crystal; space group; system; functional; result
ordered Cd0.5Zn0.5SnO3; No. 146; under uniaxial strain of -1.5% in the [11-20] direction; DFT (r2SCAN); "strain energy per atom 1.651 meV atom⁻¹; uniaxial stress (tension positive) -2.781 GPa"
HfAgGa2; No. 123; (001) in-plane biaxial strain of +3%, no out-of-plane cell relaxation; SevenNet-0 (machine-learned potential); "strain energy per atom 18.49 meV atom⁻¹; average in-plane stress (tensile positive) 5.232 GPa"
Mg3N2O8; P21/c; +1% uniaxial strain along [001]; DFT (PBE); "strain energy per atom 0.267 meV atom⁻¹; uniaxial stress (tension positive) 1.135 GPa"
cubic K2SnBr6; No. 225; -0.8% equibiaxial strain in (001); DFT (r2SCAN); "strain energy per atom 0.334 meV atom⁻¹; average in-plane stress (tensile positive) -0.172 GPa"
BaSrZrSnO6; No. 216; +0.8% equibiaxial strain in (001); MACE-MPA-0 (machine-learned potential); "strain energy per atom 1.753 meV atom⁻¹; average in-plane stress (tensile positive) 2.356 GPa"
CaMg2Bi2; No. 164; -0.5% equibiaxial strain in (0001); PET-OMAD-S (machine-learned potential); "strain energy per atom 0.367 meV atom⁻¹; average in-plane stress (tensile positive) -0.406 GPa"
ordered Mg0.25Zn0.75O; No. 156; under uniaxial strain of +0.8% in the [1-100] direction; PET-OMAD-S+D3(BJ) (machine-learned potential); "strain energy per atom 0.238 meV atom⁻¹; uniaxial stress (tension positive) 0.855 GPa"
BeGa2O4; P21/m; +1.2% biaxial strain in the (001) plane; GFN1-xTB (tight binding); "strain energy per atom 1.977 meV atom⁻¹; average in-plane stress (tensile positive) 2.215 GPa"
ZnO; No. 123; (001) in-plane biaxial strain of -3%, no out-of-plane cell relaxation; rev-vdW-DF2; "strain energy per atom 45.51 meV atom⁻¹; average in-plane stress (tensile positive) -18.09 GPa"
CoNbS4; -; sheet, +1.5% uniaxial strain along a shortest lattice vector; DFT (LDA); "strain energy per atom 1.583 meV atom⁻¹; uniaxial stress as force per unit width (positive for tension) 1.248 N/m"
ordered Zr0.25Ti0.75Si; No. 47; under uniaxial strain of +2% in the [100] direction; SevenNet-l3i5 (machine-learned potential); "strain energy per atom 0.357 meV atom⁻¹; uniaxial stress (tension positive) 0.310 GPa"
TiNbGeSi3; No. 5; +1% [100] uniaxial strain, lateral dimensions fixed; SevenNet-0 (machine-learned potential); "strain energy per atom 0.932 meV atom⁻¹; uniaxial stress (tension positive) 1.953 GPa"